compound	space group	method	result
LaY2Si (lanthanum yttrium silicide)	R-3m, No. 166	r2SCAN	density 4.31 g/cm³; energy above competing phases 308 meV/atom; cohesive energy 4.42 eV/atom; states at Fermi level 0.94 per eV per atom
La-Ni-Pb compound LaNiPb	I41md, No. 109	r2SCAN	density 8.92 g/cm³; cohesive energy 4.25 eV/atom; states at Fermi level 0.757 per eV per atom
RbMoO3(OH)	P1, No. 1	r2SCAN	calculated band gap 3.1 eV
MgIn2S4 (magnesium indium sulfide)	P-3m1, No. 164	HSE06	calculated least direct gap 2.03 eV